{"compound": "amorphous HfO2 with 6.7 OH per nm²", "system": "Hf atom (in C6H17HfN2O; bonded to O and 2 N, and to 3 O of the surface) of the adsorbed product of the step O-Hf(NEtMe)3* + H2O → O-Hf(NEtMe)2(OH)* + HNEtMe (earlier: Hf(NEtMe)4 binds at O-H and loses NEtMe as HNEtMe), coverage 0.84 per nm²", "method": "r2SCAN on r2SCAN+rVV10 geometries", "remark": "one small patch, and a learned potential made the glass; the product may have lower forms", "ground-state partial charge on Hf from Bader analysis [e]": 2.51, "QTAIM charge of Hf in the presence of the core hole, including the hole's charge [e]": 2.59, "gain in QTAIM electron population of the adsorbate due to the core hole (exaggerates the charge transfer)": 0.29}